r2SCAN gives BiAsSe₃ [Pnma] an ε_elec from r2SCAN of 14.81.
r2SCAN predicts that CePd₂Sn₃ [Pbcm] has a volume of 22.7 A^3/atom.
r2SCAN gives ZrSnTe₄ [Cmc2₁] a crystal density of 5.92 g/cm³, a decomposition energy ΔE_d (compound minus competing phases) of -5 meV atom⁻¹ and a cohesive energy of 3.64 eV/atom.
r2SCAN gives Cu₁₅Au₄Ge [P4/mmm] an incompressibility of 158 GPa.
r2SCAN gives LuTiO₃Br [C2/m] a formation energy from the elements of -3.24 eV/atom.
r2SCAN gives the (111) surface of In3AlO6 [Ia-3] a semilocal ionisation potential IP = E_vac − E_V of 6.73 eV and a CBM depth below vacuum (semi-local functional) of 4.54 eV.
r2SCAN+rVV10 predicts that the (10-11) surface of Sc4GeN3 [P63/mmc] has a surface formation energy of 1.92 J/m2.
r2SCAN+rVV10 predicts that rock-salt LaAs [Fm3̄m] has a shear modulus μ of 45 GPa and a Young's modulus of 112 GPa.
r2SCAN predicts that PdAg [P4/nmm] has a crystal density of 11.13 g/cm³, a decomposition energy ΔE_d (compound minus competing phases) of 25 meV atom⁻¹, a cohesive energy of 3.54 eV/atom and a DOS(E_F) of 0.47 per eV per atom.
r2SCAN+rVV10 gives BaCdGeTe₄(311) [Ama2] a surface formation energy of 0.43 J/m2.
a hydrogen-like model (on r2SCAN's band mass) gives Na on Mg's site in Mg2ZnAs2 [P3m1] (remark: a hydrogen-like estimate) an acceptor level above the VBM of 0.01 eV and a depth of the defect's deepest level from the nearer band edge of 0.01 eV.
HSE06 with spin-orbit coupling where it matters, at 300 K gives La₂Zr₂O₇ [Fd3̄m] a conduction-band DOS effective mass from HSE06 of 0.91 m0.
r2SCAN gives Sc₃MgIn₄ [P4/mmm] a formation energy from the elements of -0.47 eV/atom.
band alignment (HSE06, as a correction to r2SCAN+rVV10) gives Bi₂O₂Se(001) [I4/mmm] (remark: about 0.6 eV less on a face of like energy) a minimum band offset relative to CdTe (HSE06) of -0.56 eV.
r2SCAN gives Y₂MgO [R3̄m] an incompressibility of 65 GPa.
r2SCAN gives Ta₃Rh [Pm3̄n] a crystal density of 15.81 g/cm³, a decomposition energy ΔE_d (compound minus competing phases) of -53 meV atom⁻¹, a cohesive energy of 7.69 eV/atom and a DOS(E_F) of 0.37 per eV per atom.
rev-vdW-DF2 gives HfSn15H64 [P1] a magnetization M of 0.00 Bohr magnetons per atom.
RPBE gives the (11-1) surface of Ba2Rh2In [C2/c] (remark: relaxed again to a volume 8% larger than its try's) a ΔE_H (RPBE) of -0.66 eV, an E_ads of OH (RPBE) of -1.37 eV and a ΔE_H* − ΔE_OH* from RPBE of 0.71 eV.
r2SCAN+rVV10 predicts that Li₂BaMg₃ [P6/mmm] has a max. atomic moment of 0.14 μ_B, a magnetic polarization J of 0.05 T and a magnitude of the spin polarisation of the Fermi-level density of states of 23 %.
r2SCAN+rVV10 predicts that Mg₂Ni₃Si(101̄1) [R3̄m] (no spin) has a surface formation energy of 2.10 J/m2.
r2SCAN+DMFT at 600 K with a fixed double counting, paramagnetic gives HfCoPt₂ [P4/mmm] (double counting: fixed, kelvin: 600) a DMFT gap in the paramagnetic phase of 0.0 eV.
r2SCAN predicts that Nb15PbB16 [Cmm2] has a volume of 11.6 A^3/atom.
r2SCAN+rVV10 gives chalcopyrite CdSnP₂(110) [I4̄2d] a surface formation energy of 0.83 J/m2.
r2SCAN gives Mg3PuN4 [P2/c] a calculated bandgap energy of 0.50 eV.
r2SCAN predicts that Ca₁₆IrSi₇O₃₂ [Cm] (remark: the magnetic order is undecided) has a magnetization M of 0.02 Bohr magnetons per atom.
HSE06 predicts that AgBiOTe [P4/nmm] has a calculated bandgap energy of 0.66 eV.
r2SCAN predicts that Mg₃Ag₄ [R3̄] has a crystal density of 6.70 g/cm³, a decomposition energy ΔE_d (compound minus competing phases) of 12 meV atom⁻¹, a cohesive energy of 2.55 eV/atom and a DOS(E_F) of 0.26 per eV per atom.
r2SCAN predicts that Pb₅Bi₂S₈ [Cmcm] has a crystal density of 7.14 g/cm³, a decomposition energy ΔE_d (compound minus competing phases) of 14 meV atom⁻¹ and a cohesive energy of 3.39 eV/atom.
r2SCAN gives Zr2CoP [P21/m] a crystal density of 6.77 g/cm³, a decomposition energy ΔE_d (compound minus competing phases) of 12 meV atom⁻¹, a cohesive energy of 5.83 eV/atom and a DOS(E_F) of 0.67 per eV per atom.
r2SCAN gives Ce₆PuO₁₂ [R3̄] a max. atomic moment of 3.68 μ_B, a magnetic polarization J of 0.32 T, a magnitude of the spin polarisation of the Fermi-level density of states of 100 % and a lowest energy among non-FM spin configurations, referenced to FM of 6 meV per magnetic atom.
r2SCAN predicts that the (011) surface of Zr3InC [Cmcm] has a surface formation energy of 1.70 J/m2.
r2SCAN+rVV10 predicts that Ag₂CdSiTe₂S₂ [C2] has a crystal density of 5.41 g/cm³, a decomposition energy ΔE_d (compound minus competing phases) of 92 meV atom⁻¹ and a cohesive energy of 3.29 eV/atom.